Simulation summary

non-crystalline Al<sub>2</sub>O<sub>3</sub> layer over a non-crystalline InGaZnO<sub>4</sub> underlayer, added F atom (bonded to 1 Ga at 1.93 Å and 1 Zn at 2.11 Å with an angle of 117°; 2.6 Å into the amorphous InGaZnO4 from the interface) at Sn on Ga's site with added F (charge 0; 2.8 Å into the amorphous InGaZnO4 from the interface) in a stack by HSE06 (remark: one small model of the interface; includes a wider rearrangement of the stack) => IAO-derived net atomic charge q(F) in the ground state -0.59 e
HfO<sub>2</sub>-on-silicon system with (001) substrate orientation, added F atom (bonded to 1 Si at 1.61 Å; 0.9 Å into the amorphous HfO2 from the interface) at a Si dangling bond (backed by three Si) with added F (charge 0; 0.1 Å into the amorphous HfO2 from the interface) in a stack by HSE06 (remark: one small model of the interface) => IAO-derived net atomic charge q(F) in the ground state -0.53 e
Al<sub>2</sub>O<sub>3</sub>/In<sub>0.5</sub>Ga<sub>0.5</sub>As(110) stack, added F atom (bonded to 1 Ga at 1.92 Å; 2.9 Å into the In0.5Ga0.5As from the interface) at an As dangling bond (backed by two Ga and one In) with added F (charge -2; 1.7 Å into the In0.5Ga0.5As from the interface) in a stack by HSE06 (remark: one small model of the interface; the alloy is an ordered stand-in; the passivant doesn't stay bonded at the defect; the defect has rebonded away from its first site) => IAO-derived net atomic charge q(F) in the ground state -0.55 e
amorphous SiO2 on amorphous InGaZnO4 (model 2), added F atom (bonded to 2 Zn at 2.07 to 2.13 Å with an angle of 142°; 4.1 Å into the amorphous InGaZnO4 from the interface) at C on O's site with added F (charge +5; 4.4 Å into the amorphous InGaZnO4 from the interface) in a stack by HSE06 (remark: one small model of the interface; includes a wider rearrangement of the stack; an unsure alignment; atoms move off their sites) => IAO-derived net atomic charge q(F) in the ground state -0.73 e
model 4 of the polar SiO<sub>2</sub>/4H-SiC interfaces, added F atom (bonded to 1 H at 0.94 Å; 1.7 Å into the amorphous SiO2 from the interface at the Si face (0001) of 4H-SiC) at a regular C-C bond with added F (charge +1; 0.2 Å into the 4H-SiC from the interface at the Si face (0001) of 4H-SiC) in a stack by HSE06 (remark: one small model of the interface; the passivant doesn't stay bonded at the defect; a bond of the stack has broken; the named bond stays whole, and another breaks) => IAO-derived net atomic charge q(F) in the ground state -0.51 e